DFT results

CaPt2AlGa in P4/nmm by MS-B86bl -> DOS within ~0.2 eV of EF 0.398 states/eV per atom
BaIn6Sn2 in P4/mmm by r2SCAN+SOC (remark: doubtful) -> DOS within ~0.2 eV of EF 0.622 states/eV per atom
ordered GeS0.5Se1.5, nanosheet by PBEsol -> DOS within ~0.2 eV of EF 0.263 states/eV per atom
1T-niobium diselenide by vdW-DF-C09 -> DOS within ~0.2 eV of EF 0.582 states/eV per atom, mean magnitude of the group velocity on the Fermi surface 4.792 10⁵ m/s